r²SCAN gives a Zn atom (bonded to 4 O; 3.69 Å from the defect) at an O vacancy with one H 2.9 Å away (charge -1; as H on metal; the missing O was bonded to 4 Zn; the metals nearest to the vacant site are Zn at 1.5 Å, Zn at 1.6 Å, Zn at 1.8 Å, Zn at 2.3 Å and Zn at 3.2 Å) in a-InZnO (In:Zn = 1:2) (remark: not checked against measurements; a learned potential made the glass; it may ionize in a larger cell; metals trap two of the electrons, and in HSE06 such forms are almost never as stable as charge +1; without the cell's charged background, about 0.2 eV higher per unit of positive charge; with the core hole its sign may differ) an initial-state Zn 1s core-level binding energy shift relative to the Zn average in the defect-free film of 0.26 eV and an initial-state ΔBE(Zn 1s) vs. the same atom without the defect of -0.04 eV. LC-ωPBE-D3(BJ)/SMD//B3LYP-D4 gives H3PO4 cleavage of the Si-O bond of Si(CH2CH2CF3)(CH3)2-OSiH3, a cluster model of a silylated oxide or low-k film, in water (3 further explicit waters, etchant at 1 mol/L, direct path with no adduct) (remark: this method missed its lab check; the change with temperature is unreliable) a log10 of the Eyring rate constant per bond (s⁻¹) at 80 °C and 1 M etchant of -4.3 and a log10 of the Eyring rate constant per bond (s⁻¹) at 160 °C and 1 M etchant of -3.2. r2SCAN molecular dynamics predicts that the recoil ejection of H from the surface of initially bare Mo(110), then modified (added H: 21.5 per nm²) (kick along the outward normal to the H atom, which has 2 H-Mo bonds to the surface and is outermost, 0.84 nm² cell at 0 K) (remark: this method missed its lab check on differences between elements' cohesive energies) has an energy threshold for recoil-induced ejection (E_thr) of 2.66 eV and a threshold recoil energy divided by the unrelaxed removal energy of 1.01. r2SCAN + transition-state theory with a kT/h prefactor gives a regular Si-O bond near the interface of amorphous HfO2 on amorphous SiO2 (1.3 Å into the amorphous SiO2 from interface 1, total charge 0, reaction: among the atoms of Si-O + NH3, a step that breaks Hf-O, Hf-O, Si-O, Si-N and N-H and forms Si-N and O-H) (remark: one path at one site in one model; a more direct path may be much lower; may include a change elsewhere in the stack; not checked against measurements) a log10(kf/s⁻¹) with zero-point energy correction at 125 °C of -4.3, a log10(kf/s⁻¹) with zero-point energy correction at 400 °C of 3.0, a log10 of the ZPE-corrected reverse rate constant in s⁻¹ at 125 °C of 1.2 and a log10 of the ZPE-corrected reverse rate constant in s⁻¹ at 400 °C of 6.2.